First-principles data

According to LDA, 4H-silicon carbide (started as P63mc (form 2)) has an energy relative to the Imm2 phase of -663.3 meV atom⁻¹.